Calculated properties

Task: estimate the r2SCAN result for h-InYO3.
Answer: K0 158 GPa

Task: estimate the r2SCAN result for AlFe3Sc2 [#194].
Answer: density ρ 5.15 g/cm3, E_hull (compound itself excluded from the hull) 10 meV/atom, atomisation energy per atom 4.53 eV per atom and total density of states (TDOS) at EF 0.67 per eV per atom

Q: What does r2SCAN+U give for ScV2O6 [Pnc2]?
A: The formation energy is -2.83 eV per atom.

Q: What does r2SCAN give for NaIrF5 [C2/c] (remark: the magnetic order is undecided)?
A: The total magnetic moment per atom is 0.00 μB per atom.